| crystal | space group | system | theory | remark | result |
|---|---|---|---|---|---|
| the second transition state in the aqueous oxidation of the Si-Si bond of SiF-Si under the dimer of a nine-atom cage cut from Si(100) and capped with H (a cluster model of silicon) by H2O2 | - | 3 further explicit waters, etchant at 1 mol/L, multistep oxidation; at this point: Si-O forms, Si-Si breaks, O-O breaks and 2 H transfers | B3LYP-D4/C-PCM | - | length of the Si–Si bond to the leaving group 2.499 angstrom; imaginary frequency magnitude 413 cm^-1 |
| initially bare α-MoO3(010), after replacing 0.8 O per nm² by 2 F each | - | reaction O(surface) + F2(g) → 2 F(surface) + 1/2 O2(g), 1.29 nm² cell | r²SCAN+rVV10 | not checked against measurements; the slab may be too thin | mean energy of reaction for building up this coverage from zero -3.14 eV |
| Si(100)-(2×1):Cl with one Cl per dimer atom | - | etch step (*Si)2(*SiCl)SiCl + HF(g) → (*Si)2(*SiCl)SiF + HCl(g) (HF replacing Cl), simulation box with 1.18 nm² in-plane area | HSE06-D3(BJ)//r²SCAN+rVV10 | r2SCAN+rVV10 missed its lab check on barriers | E(TS) − E(adsorbed reactants) 1.23 eV; saddle-point energy relative to the separated-reactant asymptote 1.10 eV; activation energy of the reverse reaction starting from the adsorbed products 1.31 eV |
| aqueous cleavage of the Hf-O bond of Hf(OH)3-OY(OH)2(H2O) (a cluster model of doped or mixed HfO2) by water | - | hydrolysis pathway, in pure water, 3 extra water molecules treated explicitly | r²SCAN-D4/SMD//B3LYP-D4 | this method missed its lab check; includes the metal's uptake of water; the metal may hold too few waters; forms with a further bridge, which can be much lower, were left out | Gibbs energy change ΔG for forming the prereaction complex from the separated reactants at 25 °C -106.2 kJ mol⁻¹; transition-state Gibbs energy with respect to the separated reactants (Hf–O scission, 25 °C) -52.5 kJ mol⁻¹; free energy of the product complex with respect to the isolated reactants at 25 °C -58.5 kJ mol⁻¹ |
| wurtzite ZnO | #186 | S-for-O substitution, isotropic average, with 1e20 neutral defects per cm³ | PBEsol (partly with r²SCAN force constants) + T-matrix and Boltzmann transport | the same calculation in r2SCAN missed its lab check | lattice thermal conductivity at 300 K with a boundary scattering length of 20 nm 9.29 W m-1 K-1; lattice thermal conductivity at 300 K with a boundary scattering length of 100 nm 17.3 W m-1 K-1; lattice thermal conductivity at 300 K with a boundary scattering length of 1000 nm 27.8 W m-1 K-1 |
| interstitial O in amorphous In-Ga-Zn oxide (In:Ga:Zn = 4:1:1) | - | at a site where it rests at charge 0 as a peroxide ion, with O bonded to In at 2.10 Å, In at 2.37 Å, and O bonded to In at 2.23 Å, In at 2.28 Å, Fermi level at the conduction band minimum, against ½O2 | HSE06 (relaxed in HSE06) | a learned potential made the glass; not checked against measurements, and a related check on crystals missed; one site in one model | E^f (q = 0) 0.60 eV; E^f (q = -2) -1.39 eV |
| non-crystalline Ga-Zn oxide of metal composition Ga:Zn = 1:5 | - | Zn atom (bonded to 4 O; 3.88 Å from the defect) (the lower in coupling of 2 such) at an O vacancy holding one H (charge -1; as H on metal; the missing O was bonded to 4 Zn; nearest metals Zn at 1.8 Å, Zn at 1.8 Å, Zn at 2.2 Å, Zn at 2.7 Å and Zn at 3.3 Å) | r²SCAN | such values missed their lab check; a learned potential made the glass; metals trap two of the electrons, and in HSE06 such forms are almost never as stable as charge +1 | C_Q (e²qQ/h) of ⁶⁷Zn -14.0 MHz; asymmetry parameter of the nuclear quadrupole interaction 0.62 |
| amorphous SiO2 with 4.1 OH/nm² | - | band of the O-H stretch of hydrogen-bonded OH bonded to Si (the 2nd highest in wavenumber of 3 such; one mode per cell) at the reacting site after the step O-H* + SiMe3(NMe2) → O-SiMe2(NMe2)* + CH4, computational cell 1.5 nm² in area | GGA-PBEsol | not checked against measurements; one small patch, and a learned potential made the glass; the product may have lower forms | IR intensity per cell from the dynamic dipole normal to the surface 4.3 km/mol |
| SiHF3(ads) → SiHF2(ads) + F(ads) on the Mo(110) surface | - | - | r²SCAN+rVV10//rev-vdW-DF2 | the same calculation in rev-vdW-DF2 missed its lab check; the path may rise further; it probably has a faster way to split; only an estimate, as no saddle converged | ETS − EIS, with the adsorbed reactant as initial state 0.15 eV; saddle-point energy with respect to the gaseous reactant -0.19 eV |
| clean amorphous Al2O3 | - | surface Al atom (bonded to 3 O, and to Cl of the adsorbate; 0.2 Å below the adsorbate-free surface's top heavy atom) beside intact adsorbed HfCl4, adsorbed at a surface density of 0.90 × 10¹⁴ per cm² | PBEsol ΔSCF on r²SCAN+rVV10 geometries | its lab check passed, but had no case like this; one small patch, and a learned potential made the glass; its calibration, in a metal, may not carry over; at best metastable, as a reacted form is lower | Al 2p3/2 XPS binding energy referred to the vacuum level of the surface before adsorption and calibrated to a single measured peak 79.84 eV |
| BeO | #186 | I1 stacking fault on (0001), 3% out-of-plane tensile strain, with work against the resulting constant stress counted in the energy | PBEsol on r²SCAN geometries | not checked against measurements | fault energy per unit area 27.8 mJ/m² |
| amorphous Mo80C20 (a-Mo80C20) | - | rapidly cooled from the liquid state | GGA-PBEsol | a learned potential made the glass | electronic DOS N(εF) per atom 0.69 states/(eV atom) |
| beta-Si3N4 | - | interstitial Si, net spin moment: 0 μB for charge -2, 1 μB for charge -3 | r²SCAN | a lower electronic state was found; such energies were too low in their lab check | vertical excitation energy from the defect level to the CBM, initial charge state -3 2.12 eV; vertical emission energy for radiative capture of a hole by the defect in charge state -3 2.87 eV |
| Mg (single atom) / free-standing pristine 1L 1T-TiS2 | - | at the transition state for crossing the sheet | r²SCAN+rVV10 | - | d⊥ from the sheet mid-plane 0.00 angstrom; net atomic charge of Mg from Bader analysis 1.65 e; nearest-neighbor Mg–S distance 2.39 angstrom; nearest-neighbor Mg–Ti distance 2.57 angstrom; E_def of the sheet 3.92 eV |
| monoclinic HfO2 | #14 | P-for-O substitution, at the O site with 3 Hf neighbors (average distance 2.08 Å), spin moment 1 μB in the 0 charge state and 0 μB in the -1 charge state | DD-r²SCAN | one charge is never the lowest (negative U); such values missed their lab check | energy released on relaxing charge state 0 from the equilibrium geometry of charge state -1 to its own 0.95 eV; Huang-Rhys parameter for charge state 0, from the relaxed geometry of charge state -1 23; effective mode energy in charge state 0, one-dimensional 0/-1 configuration coordinate 34 meV; energy released on relaxing charge state -1 from the equilibrium geometry of charge state 0 to its own 0.99 eV; Huang-Rhys parameter for charge state -1, from the relaxed geometry of charge state 0 23; effective mode energy in charge state -1, one-dimensional 0/-1 configuration coordinate 36 meV |
| a stack of amorphous HfO2 on amorphous SiO2 | - | interface 1 | HSE | one small model of the interface; this method missed its lab check | VBO, E_VBM(a-HfO2) − E_VBM(a-SiO2) 0.84 eV; conduction-band discontinuity ΔEc, amorphous SiO2 minus amorphous HfO2 1.08 eV |